Computed values

Sc4AlInN6 (Cmmm) by B3LYP => computed electronic band gap 1.97 eV
PdNi (R-3m), nickel-site cobalt (Co_Ni), doped with 25% cobalt by PBEsol => lattice parameter along the a axis 2.650 Å, cell length c 12.54 Å, average bond length at the dopant site (12 nearest neighbors) 2.620 Å, per-atom volume change ΔV/V_0 0.108 %